[transition-state theory on r²SCAN on r²SCAN+rVV10 geometries] a-HfO2, one Ar atom (remark: not checked against measurements; a learned potential made the glass; uncertain by an order of magnitude or more; a real film may be far more permeable; in some cells a lower path may be missing): decadic logarithm of the gas permeability coefficient in mol/(m s Pa), low-concentration limit, 25 °C, median of 5 model cells = -108.6, decadic logarithm of the gas permeability coefficient in mol/(m s Pa), low-concentration limit, 200 °C, median of 5 model cells = -73.8, decadic logarithm of the gas permeability coefficient in mol/(m s Pa), low-concentration limit, 400 °C, median of 5 model cells = -56.1
[transition-state theory on r²SCAN+rVV10] H-containing amorphous SiOCN (11 at.% H, simulated as Si40O40N18C10H14), one He atom, at one cell's bottleneck, in a ring of 9 Si, 6 N and 3 O atoms, centred 1.66 Å from the nearest atom of the undisturbed glass, closest contact He to H 1.85 Å (remark: not checked against measurements; the glass is a bond-switching model; uncertain by an order of magnitude or more; a real film may be far more permeable): cell-specific log10 permeability (mol/(m s Pa), dilute gas, T = 25 °C) = -17.2, cell-specific log10 permeability (mol/(m s Pa), dilute gas, T = 200 °C) = -15.7, cell-specific log10 permeability (mol/(m s Pa), dilute gas, T = 400 °C) = -14.9
[transition-state theory on r²SCAN+rVV10] amorphous Al3O3N, one H2 molecule, at one cell's bottleneck, in a ring of 4 Al and 4 O atoms, centred 1.89 Å from the nearest atom of the undisturbed glass, closest contact H to O 1.96 Å (remark: not checked against measurements; a learned potential made the glass; bonds of the glass change; for the intact gas, which may also react with the glass; uncertain by an order of magnitude or more; a real film may be far more permeable): cell-specific log10 permeability (mol/(m s Pa), dilute gas, T = 25 °C) = -57.9, cell-specific log10 permeability (mol/(m s Pa), dilute gas, T = 200 °C) = -41.6, cell-specific log10 permeability (mol/(m s Pa), dilute gas, T = 400 °C) = -33.4
[transition-state theory on PBE0-D3(BJ) on r²SCAN+rVV10 geometries] amorphous SiO2 with one OH group to six Si (modelled as Si36O75H6), one NH3 molecule (remark: not checked against measurements; the glass is a bond-switching model; may hold only below about 10^-1 Pa; uncertain by an order of magnitude or more; a real film may be far more permeable; in some cells what the saddle joins is unconfirmed, or the barrier is only a lower bound for its path, or a lower path may be missing, or one of the path's saddles is unconfirmed, so the barrier may be too low): decadic logarithm of the gas permeability coefficient in mol/(m s Pa), low-concentration limit, 25 °C, median of 5 model cells = -22.5
[transition-state theory on r²SCAN+rVV10] a-Nb2O5, one Ar atom, at one cell's bottleneck, in a ring of 6 Nb and 6 O atoms, centred 1.82 Å from the nearest atom of the undisturbed glass, closest contact Ar to O 2.63 Å (remark: not checked against measurements; a learned potential made the glass; bonds of the glass change; the top is approximate, as no saddle converged; uncertain by an order of magnitude or more; a real film may be far more permeable): cell-specific log10 permeability (mol/(m s Pa), dilute gas, T = 25 °C) = -45.2, cell-specific log10 permeability (mol/(m s Pa), dilute gas, T = 200 °C) = -33.8, cell-specific log10 permeability (mol/(m s Pa), dilute gas, T = 400 °C) = -28.0
[transition-state theory on r²SCAN+rVV10] a-Al2O3, one N2 molecule, at one cell's bottleneck, centred 0.73 Å from the nearest atom of the undisturbed glass, closest contact N to O 1.95 Å (remark: not checked against measurements; a learned potential made the glass; bonds of the glass change; for the intact gas, which may also react with the glass; the gas is partly an ion, which semilocal DFT favours; one of the path's saddles is unconfirmed, so the barrier may be too low; a lower path may be missing; uncertain by an order of magnitude or more; a real film may be far more permeable): cell-specific log10 permeability (mol/(m s Pa), dilute gas, T = 25 °C) = -100.9, cell-specific log10 permeability (mol/(m s Pa), dilute gas, T = 200 °C) = -69.4, cell-specific log10 permeability (mol/(m s Pa), dilute gas, T = 400 °C) = -53.5
[transition-state theory on r²SCAN+rVV10] B- and P-doped silica glass with B:P:Si = 3:2:14 (simulated as Si28B6P4O75), one CH4 molecule, at one cell's bottleneck, in a ring of 5 Si, 2 B and 7 O atoms, centred 1.98 Å from the nearest atom of the undisturbed glass, closest contact H to O 2.03 Å (remark: not checked against measurements; the glass is a bond-switching model; bonds of the glass change; counted from a lower form of the glass; uncertain by an order of magnitude or more; a real film may be far more permeable): cell-specific log10 permeability (mol/(m s Pa), dilute gas, T = 25 °C) = -51.1, cell-specific log10 permeability (mol/(m s Pa), dilute gas, T = 200 °C) = -37.8, cell-specific log10 permeability (mol/(m s Pa), dilute gas, T = 400 °C) = -31.0, cell-specific log10 permeability (mol/(m s Pa), dilute gas, T = 900 °C) = -24.0
[transition-state theory on r²SCAN+rVV10] amorphous SiN:H network in which H makes up 20% of the atoms (Si44N62H26 cell), one CO molecule, at one cell's bottleneck, in a ring of 6 Si and 6 N atoms, centred 0.84 Å from the nearest atom of the undisturbed glass, closest contact C to H 1.89 Å (remark: not checked against measurements; the glass is a bond-switching model; for the intact gas, which may also react with the glass; uncertain by an order of magnitude or more; a real film may be far more permeable): cell-specific log10 permeability (mol/(m s Pa), dilute gas, T = 25 °C) = -74.8, cell-specific log10 permeability (mol/(m s Pa), dilute gas, T = 200 °C) = -53.1, cell-specific log10 permeability (mol/(m s Pa), dilute gas, T = 400 °C) = -42.0
[transition-state theory on r²SCAN+rVV10] a-C:H with 36 at.% H (modeled as C96H54), one CO molecule, at one cell's bottleneck, in a ring of 23 C atoms, centred 1.57 Å from the nearest atom of the undisturbed glass, closest contact O to H 2.06 Å (remark: not checked against measurements; the glass is a bond-switching model; for the intact gas, which may also react with the glass; uncertain by an order of magnitude or more; a real film may be far more permeable): cell-specific log10 permeability (mol/(m s Pa), dilute gas, T = 25 °C) = -44.3, cell-specific log10 permeability (mol/(m s Pa), dilute gas, T = 200 °C) = -33.7, cell-specific log10 permeability (mol/(m s Pa), dilute gas, T = 400 °C) = -28.2
[transition-state theory on PBE0-D3(BJ) on r²SCAN+rVV10 geometries] carbon-bridged OSG (SiCOH) with bridging CH2:O = 1:3 (model Si32C16O48H32), one Ar atom (remark: not checked against measurements; the glass is a bond-switching model; uncertain by an order of magnitude or more; a real film may be far more permeable): decadic logarithm of the gas permeability coefficient in mol/(m s Pa), low-concentration limit, 200 °C, median of 5 model cells = -21.2, decadic logarithm of the gas permeability coefficient in mol/(m s Pa), low-concentration limit, 400 °C, median of 5 model cells = -18.9
[transition-state theory on r²SCAN+rVV10] a-SiO2, one NH3 molecule, at one cell's bottleneck, in a ring of 9 Si and 9 O atoms, centred 2.17 Å from the nearest atom of the undisturbed glass, closest contact H to O 2.05 Å (remark: not checked against measurements; a learned potential made the glass; uncertain by an order of magnitude or more; a real film may be far more permeable): cell-specific log10 permeability (mol/(m s Pa), dilute gas, T = 200 °C) = -19.1, cell-specific log10 permeability (mol/(m s Pa), dilute gas, T = 400 °C) = -18.1, cell-specific log10 permeability (mol/(m s Pa), dilute gas, T = 900 °C) = -16.9
[transition-state theory on r²SCAN+rVV10] a-SiC:H with 42 at.% H (modeled as Si40C44H60), one NH3 molecule (remark: not checked against measurements; the glass is a bond-switching model; uncertain by an order of magnitude or more; a real film may be far more permeable; in some cells a lower path may be missing): decadic logarithm of the gas permeability coefficient in mol/(m s Pa), low-concentration limit, 25 °C, median of 5 model cells = -38.9, decadic logarithm of the gas permeability coefficient in mol/(m s Pa), low-concentration limit, 200 °C, median of 5 model cells = -30.5, decadic logarithm of the gas permeability coefficient in mol/(m s Pa), low-concentration limit, 400 °C, median of 5 model cells = -26.2
[transition-state theory on rev-vdW-DF2 on r²SCAN+rVV10 geometries] hydrogenated amorphous silicon, with 10% H (modelled as H12Si108), one NO molecule (remark: not checked against measurements; a learned potential made the glass; the search can miss sites where the gas takes an electron or reacts; for the intact gas, which may also react with the glass; may be too low, as a cell with no path isn't counted; uncertain by an order of magnitude or more; a real film may be far more permeable; in some cells the gas reacts beyond the saddle): log10 of the permeability in mol/(m s Pa) (dilute gas, 25 °C, median from one cell) = -34.7, log10 of the permeability in mol/(m s Pa) (dilute gas, 200 °C, median from one cell) = -27.6, log10 of the permeability in mol/(m s Pa) (dilute gas, 400 °C, median from one cell) = -23.9
[transition-state theory on r²SCAN+rVV10] 7 at.% F-doped silica glass (SiOF) modeled as Si36F8O68, one HCl molecule, at one cell's bottleneck, centred 2.53 Å from the nearest atom of the undisturbed glass, closest contact H to F 1.75 Å (remark: not checked against measurements; the glass is a bond-switching model; may hold only below about 10^5 Pa; uncertain by an order of magnitude or more; a real film may be far more permeable): cell-specific log10 permeability (mol/(m s Pa), dilute gas, T = 25 °C) = -20.0
[transition-state theory on r²SCAN+rVV10] a-Si4O5N2, one CO molecule, at one cell's bottleneck, in a ring of 7 Si, 1 N and 6 O atoms, centred 2 Å from the nearest atom of the undisturbed glass, closest contact C to N 2.20 Å (remark: not checked against measurements; a learned potential made the glass; for the intact gas, which may also react with the glass; uncertain by an order of magnitude or more; a real film may be far more permeable): cell-specific log10 permeability (mol/(m s Pa), dilute gas, T = 25 °C) = -57.7, cell-specific log10 permeability (mol/(m s Pa), dilute gas, T = 200 °C) = -42.2, cell-specific log10 permeability (mol/(m s Pa), dilute gas, T = 400 °C) = -34.4, cell-specific log10 permeability (mol/(m s Pa), dilute gas, T = 900 °C) = -26.3
[transition-state theory on r²SCAN+rVV10] B-doped silica glass with B/Si = 4/15 (simulated as Si30B8O72), one H2 molecule (remark: not checked against measurements; the glass is a bond-switching model; uncertain by an order of magnitude or more; a real film may be far more permeable; in some cells one of the path's saddles is unconfirmed, so the barrier may be too low): decadic logarithm of the gas permeability coefficient in mol/(m s Pa), low-concentration limit, 25 °C, median of 5 model cells = -20.0, decadic logarithm of the gas permeability coefficient in mol/(m s Pa), low-concentration limit, 200 °C, median of 5 model cells = -17.4, decadic logarithm of the gas permeability coefficient in mol/(m s Pa), low-concentration limit, 400 °C, median of 5 model cells = -16.1, decadic logarithm of the gas permeability coefficient in mol/(m s Pa), low-concentration limit, 900 °C, median of 5 model cells = -14.6
[transition-state theory on PBE0-D3(BJ) on r²SCAN+rVV10 geometries] a-Si3N4, one He atom (remark: not checked against measurements; a learned potential made the glass; uncertain by an order of magnitude or more; a real film may be far more permeable): decadic logarithm of the gas permeability coefficient in mol/(m s Pa), low-concentration limit, 25 °C, median of 5 model cells = -50.2, decadic logarithm of the gas permeability coefficient in mol/(m s Pa), low-concentration limit, 200 °C, median of 5 model cells = -36.6, decadic logarithm of the gas permeability coefficient in mol/(m s Pa), low-concentration limit, 400 °C, median of 5 model cells = -29.8, decadic logarithm of the gas permeability coefficient in mol/(m s Pa), low-concentration limit, 900 °C, median of 5 model cells = -22.9
[transition-state theory on r²SCAN on r²SCAN+rVV10 geometries] organosilicate glass (SiCOH) with two methyl groups to three Si (modelled as Si27C18O45H54), one Xe atom (remark: not checked against measurements; the glass is a bond-switching model; uncertain by an order of magnitude or more; a real film may be far more permeable; in some cells the top is approximate, as no saddle converged, or one of the path's saddles is unconfirmed, so the barrier may be too low, or a lower path may be missing): decadic logarithm of the gas permeability coefficient in mol/(m s Pa), low-concentration limit, 25 °C, median of 5 model cells = -27.0, decadic logarithm of the gas permeability coefficient in mol/(m s Pa), low-concentration limit, 200 °C, median of 5 model cells = -22.2, decadic logarithm of the gas permeability coefficient in mol/(m s Pa), low-concentration limit, 400 °C, median of 5 model cells = -19.7
[transition-state theory on r²SCAN on r²SCAN+rVV10 geometries] amorphous ZrO2, one Kr atom (remark: not checked against measurements; a learned potential made the glass; may be too low, as a cell with no path isn't counted; uncertain by an order of magnitude or more; a real film may be far more permeable; in some cells a lower path may be missing, or one of the path's saddles is unconfirmed, so the barrier may be too low): decadic logarithm of the gas permeability coefficient in mol/(m s Pa), low-concentration limit, 25 °C, median of 4 model cells = -126.4, decadic logarithm of the gas permeability coefficient in mol/(m s Pa), low-concentration limit, 200 °C, median of 4 model cells = -85.0, decadic logarithm of the gas permeability coefficient in mol/(m s Pa), low-concentration limit, 400 °C, median of 4 model cells = -64.1
[transition-state theory on r²SCAN+rVV10] Si42C10O64 model of amorphous silicon oxycarbide containing 9 at.% carbon and no hydrogen, one NH3 molecule (remark: not checked against measurements; the glass is a bond-switching model; for the intact gas, which may also react with the glass; uncertain by an order of magnitude or more; a real film may be far more permeable; in some cells a lower path may be missing): decadic logarithm of the gas permeability coefficient in mol/(m s Pa), low-concentration limit, 200 °C, median of 5 model cells = -18.7, decadic logarithm of the gas permeability coefficient in mol/(m s Pa), low-concentration limit, 400 °C, median of 5 model cells = -17.6, decadic logarithm of the gas permeability coefficient in mol/(m s Pa), low-concentration limit, 900 °C, median of 5 model cells = -16.3
[transition-state theory on r²SCAN+rVV10] a-SiCN:H with 21 at.% H (modeled as Si46N32C26H28), one Xe atom, at one cell's bottleneck, in a ring of 10 Si, 5 C and 5 N atoms, centred 1.66 Å from the nearest atom of the undisturbed glass, closest contact Xe to H 2.37 Å (remark: not checked against measurements; the glass is a bond-switching model; counted from a lower form of the glass; uncertain by an order of magnitude or more; a real film may be far more permeable): cell-specific log10 permeability (mol/(m s Pa), dilute gas, T = 25 °C) = -81.2, cell-specific log10 permeability (mol/(m s Pa), dilute gas, T = 200 °C) = -56.6, cell-specific log10 permeability (mol/(m s Pa), dilute gas, T = 400 °C) = -44.2
[transition-state theory on PBE0-D3(BJ) on r²SCAN+rVV10 geometries] amorphous HfSiO4, one N2 molecule (remark: not checked against measurements; a learned potential made the glass; uncertain by an order of magnitude or more; a real film may be far more permeable; in some cells what the saddle joins is unconfirmed, or the top is approximate, as no saddle converged): decadic logarithm of the gas permeability coefficient in mol/(m s Pa), low-concentration limit, 25 °C, median of 5 model cells = -46.8, decadic logarithm of the gas permeability coefficient in mol/(m s Pa), low-concentration limit, 200 °C, median of 5 model cells = -35.2, decadic logarithm of the gas permeability coefficient in mol/(m s Pa), low-concentration limit, 400 °C, median of 5 model cells = -29.2, decadic logarithm of the gas permeability coefficient in mol/(m s Pa), low-concentration limit, 900 °C, median of 5 model cells = -23.1
[transition-state theory on r²SCAN on r²SCAN+rVV10 geometries] phosphosilicate glass with one P to eight Si (modelled as Si32P4O74), one Xe atom (remark: not checked against measurements; the glass is a bond-switching model; uncertain by an order of magnitude or more; a real film may be far more permeable; in some cells the gas only turns or shifts at the saddle, or counted from a lower form of the glass): decadic logarithm of the gas permeability coefficient in mol/(m s Pa), low-concentration limit, 25 °C, median of 5 model cells = -61.0, decadic logarithm of the gas permeability coefficient in mol/(m s Pa), low-concentration limit, 200 °C, median of 5 model cells = -43.8, decadic logarithm of the gas permeability coefficient in mol/(m s Pa), low-concentration limit, 400 °C, median of 5 model cells = -35.1, decadic logarithm of the gas permeability coefficient in mol/(m s Pa), low-concentration limit, 900 °C, median of 5 model cells = -26.3
[transition-state theory on r²SCAN+rVV10] H-containing amorphous SiBCN (8 at.% H, simulated as Si28B24N54C8H10), one CH4 molecule, at one cell's bottleneck, in a ring of 3 Si, 4 B, 1 C and 6 N atoms, centred 1.37 Å from the nearest atom of the undisturbed glass, closest contact H to H 1.90 Å (remark: not checked against measurements; the glass is a bond-switching model; for the intact gas, which may also react with the glass; uncertain by an order of magnitude or more; a real film may be far more permeable): cell-specific log10 permeability (mol/(m s Pa), dilute gas, T = 200 °C) = -46.8, cell-specific log10 permeability (mol/(m s Pa), dilute gas, T = 400 °C) = -37.5
[transition-state theory on r²SCAN+rVV10] carbon-doped oxide (SiCOH) with one CH3 for every three Si (amorphous Si30C10O55H30 model), one Kr atom, at one cell's bottleneck, centred 1.23 Å from the nearest atom of the undisturbed glass, closest contact Kr to H 2.73 Å (remark: not checked against measurements; the glass is a bond-switching model; uncertain by an order of magnitude or more; a real film may be far more permeable): cell-specific log10 permeability (mol/(m s Pa), dilute gas, T = 25 °C) = -27.0, cell-specific log10 permeability (mol/(m s Pa), dilute gas, T = 200 °C) = -22.2, cell-specific log10 permeability (mol/(m s Pa), dilute gas, T = 400 °C) = -19.7
[transition-state theory on r²SCAN on r²SCAN+rVV10 geometries] a-Si2N2O, one Ar atom (remark: not checked against measurements; a learned potential made the glass; uncertain by an order of magnitude or more; a real film may be far more permeable): decadic logarithm of the gas permeability coefficient in mol/(m s Pa), low-concentration limit, 25 °C, median of 5 model cells = -101.8, decadic logarithm of the gas permeability coefficient in mol/(m s Pa), low-concentration limit, 200 °C, median of 5 model cells = -69.6, decadic logarithm of the gas permeability coefficient in mol/(m s Pa), low-concentration limit, 400 °C, median of 5 model cells = -53.2, decadic logarithm of the gas permeability coefficient in mol/(m s Pa), low-concentration limit, 900 °C, median of 5 model cells = -36.7
[transition-state theory on r²SCAN on r²SCAN+rVV10 geometries] a-AlN, one Kr atom (remark: not checked against measurements; a learned potential made the glass; uncertain by an order of magnitude or more; a real film may be far more permeable; in some cells a lower path may be missing, or the gas only turns or shifts at the saddle): decadic logarithm of the gas permeability coefficient in mol/(m s Pa), low-concentration limit, 25 °C, median of 5 model cells = -174.3, decadic logarithm of the gas permeability coefficient in mol/(m s Pa), low-concentration limit, 200 °C, median of 5 model cells = -115.3, decadic logarithm of the gas permeability coefficient in mol/(m s Pa), low-concentration limit, 400 °C, median of 5 model cells = -85.4
[transition-state theory on PBE0-D3(BJ) on r²SCAN+rVV10 geometries] amorphous organosilicate dielectric (SiCOH) containing one -CH3 group per silicon atom (simulated as Si22C22O33H66), one Ar atom (remark: not checked against measurements; the glass is a bond-switching model; uncertain by an order of magnitude or more; a real film may be far more permeable; in some cells the top is approximate, as no saddle converged, or the gas only turns or shifts at the saddle, or one of the path's saddles is unconfirmed, so the barrier may be too low): decadic logarithm of the gas permeability coefficient in mol/(m s Pa), low-concentration limit, 25 °C, median of 5 model cells = -19.3, decadic logarithm of the gas permeability coefficient in mol/(m s Pa), low-concentration limit, 200 °C, median of 5 model cells = -17.2, decadic logarithm of the gas permeability coefficient in mol/(m s Pa), low-concentration limit, 400 °C, median of 5 model cells = -16.1
[transition-state theory on r²SCAN+rVV10] amorphous InGaZnO4, one H2O molecule, at one cell's bottleneck, centred 1.65 Å from the nearest atom of the undisturbed glass, closest contact H to O 1.35 Å (remark: not checked against measurements; a learned potential made the glass; bonds of the glass change; for the intact gas, which may also react with the glass; the gas reacts beyond the saddle; uncertain by an order of magnitude or more; a real film may be far more permeable): cell-specific log10 permeability (mol/(m s Pa), dilute gas, T = 25 °C) = -59.5, cell-specific log10 permeability (mol/(m s Pa), dilute gas, T = 200 °C) = -43.5, cell-specific log10 permeability (mol/(m s Pa), dilute gas, T = 400 °C) = -35.4
[transition-state theory on r²SCAN on r²SCAN+rVV10 geometries] amorphous Zr2Al2O7, one He atom (remark: not checked against measurements; a learned potential made the glass; uncertain by an order of magnitude or more; a real film may be far more permeable): decadic logarithm of the gas permeability coefficient in mol/(m s Pa), low-concentration limit, 25 °C, median of 5 model cells = -48.7, decadic logarithm of the gas permeability coefficient in mol/(m s Pa), low-concentration limit, 200 °C, median of 5 model cells = -35.7, decadic logarithm of the gas permeability coefficient in mol/(m s Pa), low-concentration limit, 400 °C, median of 5 model cells = -29.2
[transition-state theory on PBE0-D3(BJ) on r²SCAN+rVV10 geometries] a-SiCN:H with 39 at.% H (modeled as Si36N22C28H54), one HF molecule (remark: not checked against measurements; the glass is a bond-switching model; may hold only below about 10^-1 Pa; for the intact gas, which may also react with the glass; uncertain by an order of magnitude or more; a real film may be far more permeable; in some cells a lower path may be missing, or the barrier is only a lower bound for its path, or the top is approximate, as no saddle converged, or what the saddle joins is unconfirmed): decadic logarithm of the gas permeability coefficient in mol/(m s Pa), low-concentration limit, 25 °C, median of 5 model cells = -12.7
[transition-state theory on r²SCAN on r²SCAN+rVV10 geometries] amorphous sp²-bonded BN, one Ne atom (remark: not checked against measurements; the glass is a bond-switching model; uncertain by an order of magnitude or more; a real film may be far more permeable): decadic logarithm of the gas permeability coefficient in mol/(m s Pa), low-concentration limit, 25 °C, median of 5 model cells = -43.4, decadic logarithm of the gas permeability coefficient in mol/(m s Pa), low-concentration limit, 200 °C, median of 5 model cells = -32.5, decadic logarithm of the gas permeability coefficient in mol/(m s Pa), low-concentration limit, 400 °C, median of 5 model cells = -27.0